Calculated properties

We ran HSE06 on Ga2AlAsSe3 (Cm) and found that its unit-cell parameter a is 13.13 Å, its b is 3.898 Å, its cell length c is 6.859 Å, its volumetric mass density is 4.581 g/cm^3, its mean nearest-neighbour distance is 2.391 Å and its angle β between the conventional lattice vectors a and c is 98.85 °.

When Al substituting for Ga (4-fold site) in Y2Ir4NiGa3 (C222) (1 in 9) is calculated with r2SCAN, the unit-cell parameter a is 5.748 Å, the b is 5.752 Å, the cell length c is 10.50 Å, the avg. dopant–NN distance (4 neighbors) is 2.466 Å and the relative change in mean atomic volume is -0.104 %.

We ran HSE06 on KBiSTe (R3m) and found that its unit-cell parameter a is 4.323 Å, its cell length c is 23.63 Å, its volumetric mass density is 5.311 g/cm^3, its mean nearest-neighbour distance is 3.023 Å and its shortest interatomic contact is 2.901 Å.

When N_O in Sn2OF5 (C2/m) (substitution level 1/4) is calculated with r2SCAN, the unit-cell parameter a is 9.175 Å, the b is 6.639 Å, the cell length c is 8.212 Å, the avg. dopant–NN distance (3 neighbors) is 2.000 Å and the relative change in mean atomic volume is -2.724 %.

In experiments on Pd2In3 (P-3m1), a = 4.52, c = 5.49 Å (D5_13). We ran r2SCAN on Pd2In3 (P-3m1) and found that its unit-cell parameter a is 4.549 Å and its cell length c is 5.567 Å.

When Ru substituting for Ta (6-fold site) in Ta4AlC3 (P63/mmc) (3.12% Ru) is calculated with r2SCAN, the unit-cell parameter a is 3.116 Å, the cell length c is 24.21 Å, the avg. dopant–NN distance (6 neighbors) is 2.240 Å and the relative change in mean atomic volume is -0.313 %.

We ran r2SCAN on Ba3As2P (P-62m) and found that its unit-cell parameter a is 8.651 Å and its cell length c is 6.538 Å.

We ran r2SCAN on TiMoNi2Al4 (Pmm2) and found that its unit-cell parameter a is 2.804 Å, its b is 4.345 Å and its cell length c is 9.060 Å.